Computed values

1. trigonal IrAl6Si2 (space group P31m), Ru replacing Ir, 1 in 6: PBEsol substitutional energy 0.78 eV
2. weberite-type Na2Te2O7, Ag replacing Na (site 1 of 2), 1 in 8: r2SCAN+D3(BJ) substitutional energy 3.53 eV